Calculated properties

When the reaction MoOF4* → MoF4* + O* on Mo(110) precovered with 10.7 CO per nm² (1.12 nm² cell) is calculated with rev-vdW-DF2 (remark: the barrier may be far too high, as the path may not begin at the reactant's lowest pose; the saddle has no imaginary mode on a rigid slab), the Mo-O distance in the transition state (breaking bond) is 2.53 Å, the net Bader charge on the adsorbate in the transition state is -0.74 e and the zero-point correction to the forward barrier is -0.03 eV.